Calculated properties

monoclinic La4GeAsS2 (P2/m, No. 10) by r2SCAN+rVV10 => bulk modulus 73 GPa
tetragonal PtCu4Zn5 (P4/mmm, No. 123) by r2SCAN => bulk modulus 145 GPa
monoclinic ScGeTe3 (P2_1/m, No. 11) by r2SCAN+rVV10 => bulk modulus 39 GPa
cubic MgPd2Ga (Fm-3m, No. 225) by r2SCAN => bulk modulus 135 GPa
Sr2YAgS4 (P2/m) by r2SCAN => bulk modulus 62 GPa
NaMg2(SeO3)2(OH) (Pnma) by r2SCAN => bulk modulus 56 GPa
cubic ZrFe4Ni (F-43m, No. 216) by r2SCAN => bulk modulus 158 GPa
tetragonal Sr2CaCu3O6 (P4/mmm, No. 123) by r2SCAN => bulk modulus 101 GPa
orthorhombic K2BiF5 (Pnma, No. 62) by r2SCAN => bulk modulus 30 GPa
orthorhombic Ho2AlSi2 (Immm, No. 71) by r2SCAN => bulk modulus 96 GPa
Zr10Si7 (P-31m) by r2SCAN => bulk modulus 134 GPa
monoclinic ordered PdSn0.25Si0.75 (Pm, No. 6) by r2SCAN => bulk modulus 142 GPa
orthorhombic Ti3CoIr2Ga2Al (Amm2, No. 38) by r2SCAN => bulk modulus 188 GPa
tetragonal Fe4Co (I4/m, No. 87) by r2SCAN => bulk modulus 186 GPa
tetragonal La5Ag4Al (P4/mmm, No. 123) by r2SCAN => bulk modulus 54 GPa
CuNiCo4S8 (F-43m) by r2SCAN => bulk modulus 109 GPa